According to HSE, Cs₂HgSnSe₂S₂ (C2/c) has a computed smallest direct band-gap energy Eg,dir of 1.77 eV.